DFT results

r2SCAN meta-GGA gives Cd5ZnSSe5 (Cm) a theoretical band gap of 1.14 eV.
rev-vdW-DF2 predicts that PbBeSSe (No. 186) (remark: doubtful: the gap is so narrow that the bands may be inverted) has a mean electron mass of 0.34 m_e.
Measurements on unstrained BeSiN2 (wurtzite, P63mc) find a density of 3.24 g/cm³ (calculated from lattice parameters, X-ray). DFT (PBEsol) gives chalcopyrite BeSiN2 (I-42d) (-0.8% uniaxial strain along [001]) a lattice constant a of 4.061 Å, a lattice constant c of 8.065 Å, a density of 3.251 g/cm³, a mean distance to the nearest neighbour of 1.750 Å, a shortest distance from Be to its first shell of neighbours of 1.763 Å and a longest distance from Be to its first shell of neighbours of 1.763 Å.
r2SCAN meta-GGA predicts that monoclinic Li₂SO₄ has a theoretical band gap of 6.93 eV.
rev-vdW-DF2 predicts that Pb₂CGe (No. 156) has a volume of 22.9 Å³/atom.
r2SCAN meta-GGA predicts that LaPt5 (P6/mmm) (+0.8% uniaxial strain along [1-100]) (remark: doubtful) has a density of states within about 0.2 eV of the Fermi level of 0.696 states/eV per atom.
DFT-LDA predicts that SbAlO₃ (No. 99) (under 2 GPa) has a volume of 10.9 Å³/atom.
PBE+D3(BJ) gives Cd₂PI (No. 160) ((0001) plane strained biaxially by -1.5%) an energy relative to the unstrained cell of 4.848 meV/atom and a mean in-plane stress, positive in tension of -1.548 GPa.
DFT-LDA predicts that Zr₄As₅P₃ (No. 6) (shear strain of +0.75% between the [010] and [100] directions) has a theoretical band gap of 0.00 eV.
DFT (PBE) gives Zn3SeTe2 (P3m1) (remark: without LO-TO splitting) a top optical phonon of 207 cm-1.
r2SCAN meta-GGA predicts that a two-dimensional (2D) nanosheet of ZrSnS₄ has an electron affinity of 6.33 eV.
r2SCAN meta-GGA predicts that Pb₂ZrHfO₆ (No. 160) (uniaxially strained by +1.6% along [0001]) has a mean electron mass of 0.37 m_e.